hexagonal BaPtAs in #194
functional: PBEsol
electrical resistivity at 300 K: 71 uOhm cm

cubic Li$_3$OCl in #221
functional: r2SCAN+rVV10
mean atomic volume: 11 Å³ per atom